CaRhAs (P-62m); r2SCAN; plasma frequency 3.80 eV; rms Fermi velocity 7.10 ×10⁵ m/s; resistivity times mean free path 25.1 ×10⁻¹⁶ Ω m²; lowest plasma frequency 0.97 eV; highest plasma frequency 6.44 eV; resistivity times mean free path along best axis 8.85 ×10⁻¹⁶ Ω m²
monoclinic MgSc3O (#8); r2SCAN; plasma frequency 1.55 eV; rms Fermi velocity 1.53 ×10⁵ m/s; resistivity times mean free path 35.0 ×10⁻¹⁶ Ω m²; lowest plasma frequency 1.29 eV; highest plasma frequency 1.79 eV; resistivity times mean free path along best axis 28.0 ×10⁻¹⁶ Ω m²
tetragonal CuPt3Sr2Sb4 (#115); r2SCAN; plasma frequency 4.07 eV; rms Fermi velocity 6.25 ×10⁵ m/s; resistivity times mean free path 20.6 ×10⁻¹⁶ Ω m²; lowest plasma frequency 3.24 eV; highest plasma frequency 4.42 eV; resistivity times mean free path along best axis 17.6 ×10⁻¹⁶ Ω m²
orthorhombic Al2Ni3B2 (#65); r2SCAN; plasma frequency 4.91 eV; rms Fermi velocity 5.99 ×10⁵ m/s; resistivity times mean free path 12.8 ×10⁻¹⁶ Ω m²; lowest plasma frequency 4.40 eV; highest plasma frequency 5.26 eV; resistivity times mean free path along best axis 11.4 ×10⁻¹⁶ Ω m²
tetragonal Sn4Pt3Ba2Ge (#115); r2SCAN; plasma frequency 3.47 eV; rms Fermi velocity 5.16 ×10⁵ m/s; resistivity times mean free path 22.9 ×10⁻¹⁶ Ω m²; lowest plasma frequency 2.02 eV; highest plasma frequency 4.00 eV; resistivity times mean free path along best axis 17.9 ×10⁻¹⁶ Ω m²
orthorhombic Cr2PtO6 (#58); r2SCAN+U; plasma frequency 1.12 eV; rms Fermi velocity 1.84 ×10⁵ m/s; resistivity times mean free path 79.2 ×10⁻¹⁶ Ω m²; lowest plasma frequency 0.37 eV; highest plasma frequency 1.56 eV; resistivity times mean free path along best axis 41.1 ×10⁻¹⁶ Ω m²
tetragonal In2PdIr (#123); r2SCAN; plasma frequency 6.56 eV; rms Fermi velocity 8.63 ×10⁵ m/s; resistivity times mean free path 10.4 ×10⁻¹⁶ Ω m²; lowest plasma frequency 5.07 eV; highest plasma frequency 7.19 eV; resistivity times mean free path along best axis 8.48 ×10⁻¹⁶ Ω m²
tetragonal Ni4Sr2GeP3 (#115); r2SCAN; plasma frequency 4.40 eV; rms Fermi velocity 4.49 ×10⁵ m/s; resistivity times mean free path 12.0 ×10⁻¹⁶ Ω m²; lowest plasma frequency 3.23 eV; highest plasma frequency 4.88 eV; resistivity times mean free path along best axis 9.77 ×10⁻¹⁶ Ω m²
monoclinic SnU2Rb2Se6 (#12); r2SCAN+rVV10; plasma frequency 0.46 eV; rms Fermi velocity 1.26 ×10⁵ m/s; resistivity times mean free path 317 ×10⁻¹⁶ Ω m²; lowest plasma frequency 0.02 eV; highest plasma frequency 0.69 eV; resistivity times mean free path along best axis 147 ×10⁻¹⁶ Ω m²
orthorhombic Al7Ag (#69); r2SCAN; plasma frequency 9.23 eV; rms Fermi velocity 12.0 ×10⁵ m/s; resistivity times mean free path 7.36 ×10⁻¹⁶ Ω m²; lowest plasma frequency 8.73 eV; highest plasma frequency 10.08 eV; resistivity times mean free path along best axis 6.45 ×10⁻¹⁶ Ω m²
YCuSn2 (P4/nmm); r2SCAN; plasma frequency 4.85 eV; rms Fermi velocity 6.55 ×10⁵ m/s; resistivity times mean free path 15.0 ×10⁻¹⁶ Ω m²; lowest plasma frequency 2.87 eV; highest plasma frequency 5.58 eV; resistivity times mean free path along best axis 11.6 ×10⁻¹⁶ Ω m²
orthorhombic Sn4Ag4Pr3 (#71); r2SCAN; plasma frequency 2.88 eV; rms Fermi velocity 6.25 ×10⁵ m/s; resistivity times mean free path 39.3 ×10⁻¹⁶ Ω m²; lowest plasma frequency 2.16 eV; highest plasma frequency 3.57 eV; resistivity times mean free path along best axis 27.2 ×10⁻¹⁶ Ω m²
tetragonal Y10C3Bi4 (#139); r2SCAN+rVV10; plasma frequency 3.24 eV; rms Fermi velocity 4.07 ×10⁵ m/s; resistivity times mean free path 19.8 ×10⁻¹⁶ Ω m²; lowest plasma frequency 1.81 eV; highest plasma frequency 3.76 eV; resistivity times mean free path along best axis 14.8 ×10⁻¹⁶ Ω m²
Ni2CrSe4 (Imma); r2SCAN; plasma frequency 2.50 eV; rms Fermi velocity 3.36 ×10⁵ m/s; resistivity times mean free path 29.0 ×10⁻¹⁶ Ω m²; lowest plasma frequency 2.26 eV; highest plasma frequency 2.72 eV; resistivity times mean free path along best axis 23.5 ×10⁻¹⁶ Ω m²
cubic ZnIrCoV (#216); r2SCAN; plasma frequency 2.38 eV; rms Fermi velocity 2.65 ×10⁵ m/s; resistivity times mean free path 23.9 ×10⁻¹⁶ Ω m²
hexagonal IrCo (#187); r2SCAN; plasma frequency 6.29 eV; rms Fermi velocity 5.21 ×10⁵ m/s; resistivity times mean free path 7.29 ×10⁻¹⁶ Ω m²; lowest plasma frequency 5.24 eV; highest plasma frequency 6.75 eV; resistivity times mean free path along best axis 7.28 ×10⁻¹⁶ Ω m²
BaPdIn2 (Cmcm); r2SCAN; plasma frequency 3.80 eV; rms Fermi velocity 5.92 ×10⁵ m/s; resistivity times mean free path 21.2 ×10⁻¹⁶ Ω m²; lowest plasma frequency 3.68 eV; highest plasma frequency 3.89 eV; resistivity times mean free path along best axis 20.6 ×10⁻¹⁶ Ω m²
tetragonal AlFeNi2 (#139); r2SCAN; plasma frequency 6.44 eV; rms Fermi velocity 4.07 ×10⁵ m/s; resistivity times mean free path 7.94 ×10⁻¹⁶ Ω m²; lowest plasma frequency 6.36 eV; highest plasma frequency 6.59 eV; resistivity times mean free path along best axis 7.75 ×10⁻¹⁶ Ω m²
YAgZn2 (Cmcm); r2SCAN; plasma frequency 4.69 eV; rms Fermi velocity 4.94 ×10⁵ m/s; resistivity times mean free path 12.0 ×10⁻¹⁶ Ω m²; lowest plasma frequency 4.00 eV; highest plasma frequency 5.45 eV; resistivity times mean free path along best axis 9.52 ×10⁻¹⁶ Ω m²
orthorhombic PdBaGe3 (#63); r2SCAN; plasma frequency 4.76 eV; rms Fermi velocity 7.61 ×10⁵ m/s; resistivity times mean free path 18.0 ×10⁻¹⁶ Ω m²; lowest plasma frequency 3.24 eV; highest plasma frequency 5.41 eV; resistivity times mean free path along best axis 14.6 ×10⁻¹⁶ Ω m²
triclinic Pt3Ni2 (#2); r2SCAN; plasma frequency 4.14 eV; rms Fermi velocity 3.29 ×10⁵ m/s; resistivity times mean free path 11.5 ×10⁻¹⁶ Ω m²; lowest plasma frequency 3.72 eV; highest plasma frequency 4.51 eV; resistivity times mean free path along best axis 10.4 ×10⁻¹⁶ Ω m²
tetragonal Zn2Au2Sc (#139); r2SCAN; plasma frequency 6.31 eV; rms Fermi velocity 8.52 ×10⁵ m/s; resistivity times mean free path 11.1 ×10⁻¹⁶ Ω m²; lowest plasma frequency 5.08 eV; highest plasma frequency 6.85 eV; resistivity times mean free path along best axis 9.51 ×10⁻¹⁶ Ω m²
tetragonal ZnRhGe (#139); r2SCAN; plasma frequency 3.43 eV; rms Fermi velocity 4.03 ×10⁵ m/s; resistivity times mean free path 18.7 ×10⁻¹⁶ Ω m²; lowest plasma frequency 2.02 eV; highest plasma frequency 3.95 eV; resistivity times mean free path along best axis 14.2 ×10⁻¹⁶ Ω m²
NbNi9As2 (P4/mmm); r2SCAN; plasma frequency 2.54 eV; rms Fermi velocity 2.60 ×10⁵ m/s; resistivity times mean free path 21.8 ×10⁻¹⁶ Ω m²; lowest plasma frequency 2.04 eV; highest plasma frequency 2.76 eV; resistivity times mean free path along best axis 18.8 ×10⁻¹⁶ Ω m²